Calculated properties

Calculations on gaseous IrF2⁺ (quintet, cation of: iridium difluoride) with ωB97X-D3(BJ) yield a harmonic vibrational frequency of mode 1 of 4 (ascending order) of 131 cm⁻¹, a harmonic vibrational frequency of mode 2 of 4 (ascending order) of 134 cm⁻¹, a harmonic vibrational frequency of mode 3 of 4 (ascending order) of 764 cm⁻¹ and a harmonic vibrational frequency of mode 4 of 4 (ascending order) of 794 cm⁻¹.